{"compound": "unfunctionalized TiC(100)", "system": "ordered monolayer of the thiol C18H38S (R-SH → RS* + ½ H2, R = octadecyl), 3.57 molecules per nm², 1 per cell", "method": "BEEF-vdW on rev-vdW-DF2 geometries", "remark": "this kind of calculation missed its lab check; such changes were mostly too negative", "Φ_coated − Φ_uncoated [eV]": -1.69}
{"compound": "clean Pt(111) single-crystal surface", "system": "ordered monolayer of the alkyne C14H26 (R-C≡CH → RCC* + ½ H2, R = dodecyl), 5 molecules per nm², 1 per cell", "method": "BEEF-vdW on rev-vdW-DF2 geometries", "remark": "this kind of calculation missed its lab check; such changes were mostly too negative", "Φ_coated − Φ_uncoated [eV]": -2.16}
{"compound": "bare MgO(100)", "system": "ordered monolayer of the phosphonic acid C10H6F17O3P (R-PO(OH)2 → RPO3H* + H*, R = 1H,1H,2H,2H-perfluorodecyl, H* on a surface anion), 2.84 molecules per nm², 1 per cell", "method": "optB88-vdW on rev-vdW-DF2 geometries", "remark": "this kind of calculation missed its lab check; such changes were mostly too negative", "work function change upon coating (vacuum level shift, no band bending) [eV]": 1.12}
{"compound": "clean wz-ZnO(10-10) surface", "system": "ordered monolayer of the carboxylic acid C7H5F9O2 (R-COOH → RCOO* + H*, R = 1H,1H,2H,2H-perfluorohexyl, H* on a surface anion), 2.98 molecules per nm², 1 per cell", "method": "BEEF-vdW on rev-vdW-DF2 geometries", "remark": "this kind of calculation missed its lab check; such changes were mostly too negative", "work function change upon coating (vacuum level shift, no band bending) [eV]": 0.55}
{"compound": "bare CoSi2(111), ending in a Si-Co-Si trilayer", "system": "ordered monolayer of the phosphonic acid C6H7O3P (R-PO(OH)2 → RPO3H* + ½ H2, R = phenyl), 3.28 molecules per nm², 2 per cell", "method": "optB88-vdW on rev-vdW-DF2 geometries", "remark": "this kind of calculation missed its lab check; such changes were mostly too negative; noisy by about 0.05 eV; a proton has passed between the heads, so the equation gives their average form", "Φ_coated − Φ_uncoated [eV]": -1.55}
{"compound": "bare rutile SnO2(110)", "system": "ordered monolayer of the thiol C11H24OS (R-SH → RS* + H*, R = 11-hydroxyundecyl, H* on a surface anion), 3.11 molecules per nm², 2 per cell", "method": "BEEF-vdW on rev-vdW-DF2 geometries", "remark": "this kind of calculation missed its lab check; sensitive to the slab's thickness; such changes were mostly too negative", "work function change upon coating (vacuum level shift, no band bending) [eV]": -1.41}
{"compound": "clean Al(111) single-crystal surface", "system": "ordered monolayer of the phosphonic acid C6H7O3P (R-PO(OH)2 → RPO3H* + ½ H2, R = phenyl), 4.84 molecules per nm², 2 per cell", "method": "r2SCAN+rVV10 on rev-vdW-DF2 geometries", "remark": "this kind of calculation missed its lab check; such changes were mostly too negative; a thicker slab binds a little more weakly", "Φ_coated − Φ_uncoated [eV]": -2.16}
{"compound": "bare θ-TaN(0001), Ta termination", "system": "ordered monolayer of the carboxylic acid C7H6O2 (R-COOH → RCOO* + ½ H2, R = phenyl), 4.48 molecules per nm², 2 per cell", "method": "BEEF-vdW on rev-vdW-DF2 geometries", "remark": "this kind of calculation missed its lab check; such changes were mostly too negative; a carboxylate has bent over, and binds through its carbon too; a packing with broken molecules is lower, so the layer may not last", "Φ_coated − Φ_uncoated [eV]": -1.57}
{"compound": "unmodified HfO2(001) in the monoclinic phase", "system": "ordered monolayer of the sulfonic acid C6H6O3S (R-SO3H → RSO3* + H*, R = phenyl, H* on a surface anion), 3.79 molecules per nm², 2 per cell", "method": "rev-vdW-DF2", "remark": "this kind of calculation missed its lab check; such changes were mostly too negative; the surface may rebuild to a lower form", "work function change upon coating (vacuum level shift, no band bending) [eV]": -1.85}
{"compound": "unpassivated (110) face of rutile-structured TiO2", "system": "ordered monolayer of the thiol C11H22S (R-SH → RS* + H*, R = undec-10-enyl, H* on a surface anion), 2.61 molecules per nm², 1 per cell", "method": "optB88-vdW on rev-vdW-DF2 geometries", "remark": "this kind of calculation missed its lab check; sensitive to the slab's thickness; such changes were mostly too negative; protons moved, so the layer isn't quite the equation's product", "work function change upon coating (vacuum level shift, no band bending) [eV]": -1.21}
{"compound": "clean Ru(10-10) single-crystal surface", "system": "ordered monolayer of the phosphonic acid C4H11O3P (R-PO(OH)2 → RPO3H* + ½ H2, R = butyl), 4.36 molecules per nm², 1 per cell", "method": "r2SCAN+rVV10 on rev-vdW-DF2 geometries", "remark": "this kind of calculation missed its lab check; such changes were mostly too negative", "Φ_coated − Φ_uncoated [eV]": -1.48}
{"compound": "clean Rh(111) single-crystal surface", "system": "ordered monolayer of C6H6O (R-OH → RO* + ½ H2, R = phenyl), 4.02 molecules per nm², 2 per cell", "method": "rev-vdW-DF2", "remark": "this kind of calculation missed its lab check; such changes were mostly too negative; a ring has leant over, and binds through its carbons", "Φ_coated − Φ_uncoated [eV]": -0.91}